Computed values

Calculations on a Si vacancy with added 2 H near the interface of SiO2 on the polar faces of 4H-SiC (3.2 Å into the 4H-SiC from interface 1, the Si face, (0001), of 4H-SiC against SiO2) with DFT (r2SCAN) (remark: one site in one model; the defect moves or rebonds away from this site; a broken-symmetry spin state; not checked against measurements) yield a binding energy (positive if bound) relative to 2 separate atoms of interstitial H 7.0 Å into the 4H-SiC (Fermi level at the VBM of 4H-SiC) of 3.36 eV.